First-principles data

Si-terminated hexagonal MoSi₂(101̄1) with an adsorbed layer of NH, slab area 1.07 × 10⁻¹⁴ cm² per cell / RPBE//rev-vdW-DF2 (remark: not checked against measurements; the surface itself rearranges; lies above a mixture of thinner and denser layers in rev-vdW-DF2; may be far too high, as forms that rebuild the surface were set aside) / mean formation energy per adsorbate (16.9 per nm², against NH3(g) and H2(g)) 0.31 eV
an adlayer of acac on Ni/Si-terminated NiSi(010) (axes b < a < c), 1.16 nm² cell, acac: acetylacetonate / RPBE//rev-vdW-DF2 (remark: not checked against measurements; at best metastable in rev-vdW-DF2; a forced packing, past saturation) / mean formation energy per adsorbate (5.2 per nm², against CH4(g), H2O(g) and H2(g)) 8.03 eV
overlayer of NH on Si-terminated Mo₃Si(110), slab area 1.35 × 10⁻¹⁴ cm² per cell / RPBE//rev-vdW-DF2 (remark: not checked against measurements; the surface itself rearranges) / mean formation energy per adsorbate (11.8 per nm², against NH3(g) and H2(g)) 0.22 eV / mean formation energy per adsorbate (13.3 per nm², against NH3(g) and H2(g)) 0.31 eV / mean formation energy per adsorbate (14.0 per nm², against NH3(g) and H2(g)) 0.36 eV / mean formation energy per adsorbate (14.8 per nm², against NH3(g) and H2(g)) 0.37 eV / mean formation energy per adsorbate (15.5 per nm², against NH3(g) and H2(g)) 0.42 eV / mean formation energy per adsorbate (16.3 per nm², against NH3(g) and H2(g)) 0.51 eV
an adlayer of atomic F on Hf/N-terminated HfN(100), 1.03 nm² cell / r2SCAN+rVV10//rev-vdW-DF2 (remark: not checked against measurements; the program warned about an electronic state) / mean formation energy per adsorbate (1.0 per nm², against F2(g)) -5.54 eV / mean formation energy per adsorbate (3.9 per nm², against F2(g)) -5.49 eV / mean formation energy per adsorbate (5.8 per nm², against F2(g)) -5.39 eV / mean formation energy per adsorbate (7.8 per nm², against F2(g)) -5.32 eV / mean formation energy per adsorbate (9.7 per nm², against F2(g)) -5.25 eV / mean formation energy per adsorbate (11.7 per nm², against F2(g)) -5.10 eV
CHC-covered Rh(111), slab area 1.01 × 10⁻¹⁴ cm² per cell / rev-vdW-DF2 (remark: the surface itself rearranges) / mean formation energy per adsorbate (4.0 per nm², against CH4(g) and H2(g)) 2.53 eV / mean formation energy per adsorbate (5.0 per nm², against CH4(g) and H2(g)) 2.65 eV / mean formation energy per adsorbate (6.0 per nm², against CH4(g) and H2(g)) 2.72 eV / mean formation energy per adsorbate (7.0 per nm², against CH4(g) and H2(g)) 2.85 eV / mean formation energy per adsorbate (7.9 per nm², against CH4(g) and H2(g)) 3.07 eV / mean formation energy per adsorbate (8.9 per nm², against CH4(g) and H2(g)) 3.22 eV
an adlayer of atomic Cl on Si-terminated NiSi2(111), 1.15 nm² cell / r2SCAN+rVV10//rev-vdW-DF2 (remark: not checked against measurements; the surface itself rearranges) / mean formation energy per adsorbate (8.7 per nm², against Cl2(g)) -2.06 eV / mean formation energy per adsorbate (9.5 per nm², against Cl2(g)) -1.96 eV / mean formation energy per adsorbate (11.3 per nm², against Cl2(g)) -1.80 eV
an adlayer of atomic Ir on Ir(211), 1.09 nm² cell / optB88-vdW//rev-vdW-DF2 (remark: not checked against measurements) / mean formation energy per adsorbate (0.9 per nm², against Ir(s)) 0.49 eV / mean formation energy per adsorbate (5.5 per nm², against Ir(s)) 0.03 eV / mean formation energy per adsorbate (11.0 per nm², against Ir(s)) 0.04 eV / mean formation energy per adsorbate (16.4 per nm², against Ir(s)) 0.03 eV / mean formation energy per adsorbate (18.3 per nm², against Ir(s)) 0.26 eV
an adlayer of atomic Rh on Si-terminated MnP-type RhSi(011) (axes b < a < c), 1.58 nm² cell / rev-vdW-DF2 (remark: not checked against measurements) / mean formation energy per adsorbate (0.6 per nm², against Rh(s)) 0.70 eV
N-terminated (101̄1) surface of ε-phase TaN with a layer of adsorbed O atoms, slab area 1.12 × 10⁻¹⁴ cm² per cell / r2SCAN+rVV10//rev-vdW-DF2 (remark: not checked against measurements) / mean formation energy per adsorbate (0.9 per nm², against O2(g)) -4.91 eV / mean formation energy per adsorbate (3.6 per nm², against O2(g)) -4.84 eV / mean formation energy per adsorbate (5.4 per nm², against O2(g)) -4.50 eV
an adlayer of OH on Al-terminated θ-CuAl2(001), 1.46 nm² cell / optB88-vdW//rev-vdW-DF2 (remark: not checked against measurements; the surface itself rearranges; lies above a mixture of thinner and denser layers in rev-vdW-DF2) / mean formation energy per adsorbate (5.5 per nm², against H2O(g) and H2(g)) -1.61 eV / mean formation energy per adsorbate (8.2 per nm², against H2O(g) and H2(g)) -1.71 eV
carbon adatom layer on the silicon-terminated TaSi₂(101̄2) surface, slab area 1.53 × 10⁻¹⁴ cm² per cell / optB88-vdW//rev-vdW-DF2 (remark: not checked against measurements; the surface itself rearranges) / mean formation energy per adsorbate (0.7 per nm², against CH4(g) and H2(g)) 1.81 eV / mean formation energy per adsorbate (2.0 per nm², against CH4(g) and H2(g)) 1.77 eV / mean formation energy per adsorbate (3.9 per nm², against CH4(g) and H2(g)) 1.80 eV / mean formation energy per adsorbate (5.9 per nm², against CH4(g) and H2(g)) 1.87 eV / mean formation energy per adsorbate (10.5 per nm², against CH4(g) and H2(g)) 2.05 eV
an adlayer of atomic Br on Si/Ti-terminated C54-TiSi2(131) (axes a < b < c), 1.11 nm² cell / r2SCAN+rVV10//rev-vdW-DF2 (remark: not checked against measurements) / mean formation energy per adsorbate (8.1 per nm², against Br2(g)) -1.96 eV / mean formation energy per adsorbate (9.0 per nm², against Br2(g)) -1.77 eV
B adatom layer on the (110) face of tungsten, slab area 1.14 × 10⁻¹⁴ cm² per cell / RPBE//rev-vdW-DF2 (remark: lies above a mixture of thinner and denser layers in rev-vdW-DF2) / mean formation energy per adsorbate (2.6 per nm², against BH3(g) and H2(g)) -1.24 eV / mean formation energy per adsorbate (10.5 per nm², against BH3(g) and H2(g)) -1.27 eV / mean formation energy per adsorbate (14.1 per nm², against BH3(g) and H2(g)) -1.24 eV / mean formation energy per adsorbate (22.0 per nm², against BH3(g) and H2(g)) -1.19 eV
overlayer of CH₃C on Si-terminated CoSi₂(111), slab area 1.12 × 10⁻¹⁴ cm² per cell / RPBE//rev-vdW-DF2 (remark: not checked against measurements; the surface itself rearranges) / mean formation energy per adsorbate (3.6 per nm², against CH4(g) and H2(g)) 2.93 eV / mean formation energy per adsorbate (5.4 per nm², against CH4(g) and H2(g)) 2.99 eV / mean formation energy per adsorbate (6.3 per nm², against CH4(g) and H2(g)) 3.03 eV / mean formation energy per adsorbate (7.2 per nm², against CH4(g) and H2(g)) 3.07 eV / mean formation energy per adsorbate (8.1 per nm², against CH4(g) and H2(g)) 3.12 eV
SiH₃ adsorbed on Si-terminated tetragonal WSi₂(112), slab area 1.24 × 10⁻¹⁴ cm² per cell / r2SCAN+rVV10//rev-vdW-DF2 (remark: not checked against measurements; the surface itself rearranges) / mean formation energy per adsorbate (8.0 per nm², against SiH4(g) and H2(g)) -0.42 eV
overlayer of CH₃O on Al-terminated Al₃Ti(110), slab area 1.4 × 10⁻¹⁴ cm² per cell / optB88-vdW//rev-vdW-DF2 (remark: not checked against measurements; the surface itself rearranges) / mean formation energy per adsorbate (8.6 per nm², against CH4(g), H2O(g) and H2(g)) -0.37 eV / mean formation energy per adsorbate (10.0 per nm², against CH4(g), H2O(g) and H2(g)) -0.35 eV